DFT results

Formula, Space group, Case, Method, Remark, Result
SrCdOTe, P63mc, -, AM05, -, calculated smallest direct gap 1.241 eV
tetragonal BaSrCa2Sb2O, "I4mm, #107", biaxially strained by -3.6% in the (001) plane, r²SCAN, without LO-TO splitting, top zone-centre optical mode 327 1/cm
hcp Au, -, uniaxial strain ε = -1% along [11-20], EAM (force field), -, strain energy Es 0.502 meV atom⁻¹; uniaxial stress σ (positive in tension) -0.940 GPa
hexagonal MgSn2, "P-62m, #189", -, DFT-LDA, -, calculated energy band gap 0.00 eV
GaAl2P2Sb, I-4m2, at 4 GPa, HSE12, -, calculated energy band gap 1.72 eV
tetragonal SiS2, -, +1.6% biaxial (110) strain at constant perpendicular cell length, GGA-PBEsol, -, "strain energy Es 2.146 meV atom⁻¹; average in-plane normal stress (+ tensile, − compressive) 1.062 GPa"
tetragonal SiGeO4, "I4_1/a, #88", -, r²SCAN+D3(BJ), -, V/N 10.9 Å^3/atom
orthorhombic Mg2SnGeN4, "Pmn2_1, #31", "uniaxial strain ∥ [100]: -1.5%, transverse dimensions constant", DD-RSH-CAM, -, calculated smallest direct gap 3.436 eV
AgGaGeSeS3, P1, on the lattice of NaGaGeSeS3, HSE, -, calculated smallest direct gap 2.680 eV
cubic Y2PdAg, "Fm-3m, #225", -, GGA-PBEsol, -, DOS within ~0.2 eV of EF 0.720 states/eV per atom; average Fermi velocity 5.108 10⁵ m/s; modulus of rigidity (Hill average) 29.91 GPa; Young's modulus (Voigt–Reuss–Hill average) 80.55 GPa; C11 122.2 GPa; C12 70.13 GPa
tetragonal SrAg2Ga2, "I4/mmm, #139", -, HSE, -, calculated energy band gap 0.00 eV
Sc2HfO2, Immm, -, AM05, -, V/N 13.3 Å^3/atom
orthorhombic Mg3ZnO4, "Pmmm, #47", at a pressure of 12 GPa, r²SCAN, -, V/N 8.8 Å^3/atom
ZrAgGa2, P4/mmm, -, GGA-PBEsol, -, θD from elastic constants 341.1 K
zinc-blende SiGe, -, at a pressure of 4.5 GPa, PET-OMAD-S (machine-learned potential), -, longitudinal wave velocity of the polycrystalline aggregate 6.189 km s⁻¹; transverse sound velocity vt of the polycrystalline aggregate 3.357 km s⁻¹; θD from elastic constants 410.0 K
GaAl2As2Sb, P3m1, -, GGA-PBEsol, -, ΔHf -0.26 eV per atom
wurtzite MgTe, -, -, PBEsol+D3(BJ), -, ΔE relative to the ZB phase 1.12 meV atom⁻¹
SnGePb6, P3m1, -, r²SCAN, without LO-TO splitting, top zone-centre optical mode 165 1/cm
Pt2CuZn, Pmm2, -, GGA-PBEsol, without LO-TO splitting, top zone-centre optical mode 218 1/cm
cubic RhRu, "Pm-3m, #221", with the lattice vectors of RhAl, HSE12, -, calculated energy band gap 0.00 eV
monoclinic BaPbZnO2Br2, "Cm, #8", -, SevenNet-l3i5 (machine-learned potential), -, modulus of rigidity (Hill average) 12.17 GPa; Young's modulus (Voigt–Reuss–Hill average) 30.20 GPa; Poisson's ratio (Hill) 0.241; longitudinal wave velocity of the polycrystalline aggregate 2.502 km s⁻¹; transverse sound velocity vt of the polycrystalline aggregate 1.462 km s⁻¹; θD from elastic constants 164.9 K
InAlSb2, Pmmn, -, HISS, doubtful: it relaxed to a cell whose proportions differ from the given one's by over 8%; without LO-TO splitting, top zone-centre optical mode 227 1/cm
hexagonal MoNb4N5, "P-6m2, #187", -, HSE, -, compression modulus 360 GPa
rhombohedral BaSrPtZn, "R3m, #160", -, HSE, doubtful, average Fermi velocity 4.016 10⁵ m/s